Task: estimate the r²SCAN result for Ru5NbY2B2 (P4/mbm).
Answer: 2p orbital population per B atom (occupied states) 2.3 and E_F-referenced center of mass of the occupied B 2p partial DOS -3.64 eV